Simulation summary

According to LAK + Boltzmann transport with a constant relaxation time, thiospinel NiCo2S4 (r²SCAN geometry) (remark: the same calculation in r2SCAN missed its lab check on Hall coefficients for a constant mean free path) has an ordinary Hall coefficient for ωcτ ≪ 1 at 295 K (RH < 0 for electrons) of -1.94 ×10⁻¹⁰ m³/C. At the r²SCAN with spin–orbit coupling + Boltzmann transport with a constant mean free path level, α-Zr [P63/mmc] (r2SCAN structure) (remark: the same calculation in r2SCAN missed its lab check) shows a low-field Hall coefficient R0 for H ∥ a at T = 295 K of -2.88 ×10⁻¹⁰ m³/C, an initial slope dρ_H/dB of the ordinary Hall resistivity at 295 K for B ∥ c (negative if electron-like) of 1.00 ×10⁻¹⁰ m³/C and an ordinary Hall coefficient R0 in the weak-field limit at 295 K, averaged over directions (negative for electron-like carriers) of -1.59 ×10⁻¹⁰ m³/C. At the r²SCAN + Boltzmann transport with a constant mean free path level, YBi2Cu2O4Se2 [I4/mmm] (r²SCAN geometry) (remark: this method missed its lab check; so anisotropic that a polycrystal's value can lie far from the mean; numerically unsure, as it hardly conducts in one direction) shows a low-field Hall coefficient R0 for H ∥ a at T = 295 K of -10.2 ×10⁻¹⁰ m³/C, an initial slope dρ_H/dB of the ordinary Hall resistivity at 295 K for B ∥ c (negative if electron-like) of 10.1 ×10⁻¹⁰ m³/C and an ordinary Hall coefficient R0 in the weak-field limit at 295 K, averaged over directions (negative for electron-like carriers) of -3.42 ×10⁻¹⁰ m³/C. At the PBEsol + Boltzmann transport with a constant relaxation time level, Nb3S4 [P63/m] (r²SCAN geometry) (remark: the same calculation in r2SCAN missed its lab check on Hall coefficients for a constant mean free path; the mean Hall coefficient's sign depends on the scattering that is assumed; so anisotropic that a polycrystal's value can lie far from the mean) shows a low-field Hall coefficient R0 for H ∥ a at T = 295 K of -5.07 ×10⁻¹⁰ m³/C, an initial slope dρ_H/dB of the ordinary Hall resistivity at 295 K for B ∥ c (negative if electron-like) of -0.206 ×10⁻¹⁰ m³/C and an ordinary Hall coefficient R0 in the weak-field limit at 295 K, averaged over directions (negative for electron-like carriers) of -3.44 ×10⁻¹⁰ m³/C.